| crystal | symmetry | system | method | remark | conduction band minimum below the vacuum level [eV] |
|---|---|---|---|---|---|
| Ce₂N₂Se | P-3m1, no. 164 | (10-11) face, 12.1 Å thick film | DFT (r2SCAN) | - | 1.69 |
| rhombohedral LaNiO₃ | - | (11-20) face, 5.4 Å thick film | DFT (r2SCAN) | - | 5.74 |
| NaErCl₄ | P2/c, no. 13 | (001) face, 10.2 Å thick film | DFT-PBEsol | - | 7.08 |
| Na2InGaSe4 | I-4 | (100) surface, 6.7 Å film | DFT (r2SCAN) | - | 4.02 |
| Re₂STe₃ | P-1, no. 2 | two-dimensional crystal, 1 monolayer | rVV10 | - | 4.07 |
| KCuCl₂ | - | film, in (11-20) orientation,, approximately 10 Å thick, indexed in the ordered unit cell, with Na on the outermost K sites | DFT (LDA) | - | 2.97 |
| Ge₂Si₃ | C2/c, no. 15 | (110) face, H-capped slab of thickness 9.4 Å | DFT (LDA) | - | 3.60 |
| Fr₂NaAlCl₆ | Fm-3m, no. 225 | (110) face, 7.3 Å thick film | DFT-PBEsol | - | 2.62 |
| RbAuC₂ | P4/mmm, no. 123 | (110) face, 12.6 Å thick film | mBEEF | - | 2.67 |
| In3Ga2As4Sb | R3m | (11-20) surface, 4.2 Å film | DFT (r2SCAN) | - | 3.63 |
| Mn₂CuAs₂O₈ | P-1, no. 2 | (001) face, 12.3 Å thick film | r2SCAN+rVV10 | - | 5.70 |
| AgCrP2S6 | P2/c | sheet, 2 layers | rVV10 | not the ground state | 5.22 |